[rev-vdW-DF2//r2SCAN+rVV10] α-cristobalite SiO2(101) surface with 4.9 single silanol groups/nm², reaction O-GaEt2* + N2O → O-GaEt(OEt)* + N2 (oxidant's insertion; following O-H* + GaEt3 → O-GaEt2* + C2H6; the grafted Ga is bonded to one O and one OH of the surface), 1.63 nm² cell (remark: not checked against measurements): activation barrier (from the adsorbed state) = 1.68 eV, transition-state energy (relative to the separated reactants) = 1.47 eV, reverse barrier (from the adsorbed products) = 4.57 eV, overall barrier (largest rise from any state to a later one, desorption included) = 1.68 eV